Calculated properties

Task: estimate the r2SCAN ΔSCF on r2SCAN+rVV10 geometries result for a Mo atom (bonded to 6 F, and to 2 O of the surface) of intact adsorbed MoF6 on hydroxylated monoclinic (-111) HfO2 with surface densities of 2.3 × 10¹⁴ cm⁻² terminal OH, 2.3 × 10¹⁴ cm⁻² bridging OH and 2.3 × 10¹⁴ cm⁻² H2O (θ = 0.76 nm⁻²) (remark: not checked against measurements; a bond of the surface opens; less sure for a transition metal in a compound).
Answer: initial-state part of the Mo 3d5/2 shift (relative to Mo bonded to 6 F in gaseous MoF6) -1.55 eV